Crystal & Symmetry & Case & Theory & Remark & Result \\
\hline
WSiP3 & R-3m, #166 & - & rev-vdW-DF2 & - & volume per atom 18.0 Å^3/atom \\
ZrW2N4 & Cc & - & DFT (r2SCAN) & - & calculated energy gap 0.89 eV \\
Zn2Al2SnAs4Se & I-4m2, #119 & - & hybrid DFT (HSE06) & - & calculated minimum vertical gap between the valence and conduction bands 0.81 eV \\
Ta2B2C(01-15) surface & R-3m, #166 & - & DFT (r2SCAN) & - & surface energy per unit area 1.76 J/m² \\
La2Zr3O9 & P-1, #2 & - & DFT (r2SCAN) & - & magnetic moment 0.00 μ_B/atom \\
Tm5Lu3O12 & R-3, #148 & - & DFT (r2SCAN) & - & shear modulus G 75 GPa; E-modulus 195 GPa \\
LiHf6N8 & Fm-3m, #225 & - & DFT (r2SCAN) & - & volume per atom 11.7 Å^3/atom \\
ordered GaSb0.25As0.75 & P-43m, #215 & - & DFT (r2SCAN) & - & optical dielectric constant 12.97 \\
Re3Ru2OsB9 & R3m, #160 & - & DFT (r2SCAN) & - & shear modulus G 208 GPa; E-modulus 519 GPa \\
KHfTe2 & R-3m, #166 & - & DFT (r2SCAN) & - & E_form -1.05 eV per atom \\
Co4Mn5O10 & Cc & temperature: 300 & Boltzmann equation in r2SCAN+U & without scattering by spins & r2SCAN+U direction-averaged lattice thermal conductivity κL at 300 K 4.56 W m⁻¹ K⁻¹; minimum over directions of the lattice thermal conductivity κl at 300 K from Boltzmann transport using r2SCAN with a Hubbard U correction 3.60 W m⁻¹ K⁻¹; lattice thermal conductivity anisotropy κ_max/κ_min at 300 K (r2SCAN+U, BTE) 1.67 \\
Cu3Au3Nb2Se8 & P-43m, #215 & - & DFT (r2SCAN) & - & calculated density 6.61 g/cm3; energy above the convex hull of competing phases 20 meV per atom; cohesive energy (E_coh) 3.95 eV per atom \\
Ca3Sc2S5 & R-3m, #166 & - & r2SCAN+rVV10 & - & calculated density 3.03 g/cm3; energy above the convex hull of competing phases 43 meV per atom; cohesive energy (E_coh) 5.35 eV per atom; density of states at the Fermi level 0.33 per eV per atom \\
SrCa3Al2Si6 & P-3m1, #164 & - & r2SCAN with the coupling to phonons & - & Sommerfeld constant γ from r2SCAN 14.86 mJ/(mol K²) \\
YPb3 & Pm-3m, #221 & - & DFT (r2SCAN) & - & compression modulus 55 GPa \\
CuPd2Ir3O6 & P-3m1, #164 & - & DFT (r2SCAN) & - & volume per atom 12.5 Å^3/atom \\